DFT results

| crystal | symmetry | theory | remark | result |
|---|---|---|---|---|
| Mg2ZnSe2Te | I-4m2 | HSE06 | - | calculated minimum direct band gap 2.633 eV |
| Ti5Mo4Al | P4/mmm | MACE-MPA-0 (machine-learned potential) | without LO-TO splitting | maximum zone-center phonon frequency (no LO-TO splitting) 279 cm-1 |
| KPbTa2O6 | Fm-3m | HSE03 | - | electronic density of states near the Fermi level (within about 0.2 eV) 0.202 states/eV per atom |
| RhCo5 | P-62m | HSE06 | doubtful: it relaxed to a cell whose proportions differ from the given one's by over 8% | formation energy from the elements -0.07 eV atom⁻¹ |